Simulation summary

Crystal; Space group; System; Method; Remark; Result
InGaAl₈As₄Sb₆; Pm; -; revTPSS; doubtful: it includes the strain energy of another functional's geometry; energy of mixing from InAl4As2Sb3 and GaAl4As2Sb3 in the R3m structure 0.066 meV/atom
Au₆AgBi₅In₄; Fmmm; -; GGA-PBEsol; -; "density 12.85 g/cm³; mean distance to the nearest neighbour 3.033 Å; lattice constant a 9.269 Å; lattice constant b 9.383 Å; lattice constant c 16.61 Å; mean distance from Ag to its 12 nearest neighbours 3.198 Å"
NbSn₂PtS₈; P2/m; -; r2SCAN+D3(BJ)+SOC; -; calculated band gap 0.00 eV
stibioclaudetite (SbAsO₃); -; substitutional Zn on the Sb site (ZnSb), 1 out of 8; rVV10; -; substitution energy 1.92 eV